We ran mBJ on Ga2In3As5 (Imm2) and found that its effective mass of electrons is 0.06 mₑ. In experiments on Ga0.4In0.6As (alloy, F-43m), the electron mass is 0.038 m_e (300 K, n-type, n = 1e18 to 1e19 cm-3, infrared reflectivity).
When Bi2P2Te4IBr3 (Cm) is calculated with r2SCAN+D3(BJ), the effective mass of electrons is 0.39 mₑ.
When Sn3CdPb2S6 (C2/m) is calculated with HSEsol (remark: doubtful), the effective mass of electrons is 0.18 mₑ.
When NaKS (P63/mmc) is calculated with r²SCAN, the effective mass of electrons is 0.31 mₑ.
When RbBrCl2 (P63/mmc) is calculated with LDA, the effective mass of electrons is 1.27 mₑ.
We ran r²SCAN on Li2K2SSe (P4mm) and found that its effective mass of electrons is 0.34 mₑ.
When NaMgBO3 (P-1) is calculated with PBEsol, the effective mass of electrons is 0.48 mₑ.
When TaCa2NaO5 (Immm) is calculated with r²SCAN, the effective mass of electrons is 1.60 mₑ.
We ran SOGGA11 on Sr2Ag2AsPO8 (Amm2) and found that its effective mass of electrons is 0.48 mₑ.
When AgRbF2 (R-3m) is calculated with r²SCAN, the effective mass of electrons is 1.00 mₑ.
We ran PBEsol on SnSrK2Te4 (I-42m) and found that its effective mass of electrons is 0.34 mₑ.
When Ga3AlSbAs3 (Pm) is calculated with TASK, the effective mass of electrons is 0.15 mₑ.